Computed values

compound & system & theory & Wiberg bond order from Ni to the ligand's amine N & lowest Wiberg bond order from Ni to water & highest Wiberg bond order from Ni to water \\
\hline
[Ni(CH$_{5}$N)(H$_{2}$O)$_{5}$]²⁺ in aqueous solution & octahedral, triplet, ligand bound by 1 amine N; ligand, in any protonation state: methylamine & ωB97M-V/SMD//B3LYP-D4 with no outer waters & 0.26 & 0.15 & 0.16 \\